Computed values

ordered In₀.₅Al₀.₅P (P4̄m2, no. 115), substitutional Fe impurity at the In site (Fe(In)) / HSE06 (remark: this method missed its lab check) / highest stable charge 0.00 e / lowest stable charge -1 e
reaction Ni(Me-amd)2* → Ni(CH3NC(CH3)NCH2)(Me-amd)* + H* on Ni/Si-terminated NiSi(111) precovered with 3.9 I per nm², 1.54 nm² cell, Me-amd: N,N'-dimethylacetamidinate / harmonic transition-state theory on optB88-vdW//rev-vdW-DF2 (remark: the same calculation in rev-vdW-DF2 missed its lab check on clean surfaces' barriers; the barrier may be far too high, as the path may not begin at the reactant's lowest pose; the layer rearranges into a higher form than its reference, and a lower one may exist; may be too fast, as any rise to the separated fragments isn't counted) / log10 of the reaction probability per collision from the gas (300 °C, if the layer doesn't block it) 0.0